low-density amorphous structure of InGaZnO4 at 5.53 grams per cubic centimetre, Zn atom (bonded to 4 O at 1.88 to 2.16 Å), defect-free, melt-quenched sample 1 by DFT (r2SCAN) (remark: such values missed their lab check; a learned potential made the glass; the sign means little, as η is near 1) -> ⁶⁷Zn C_Q -25.8 MHz, EFG asymmetry parameter η 0.97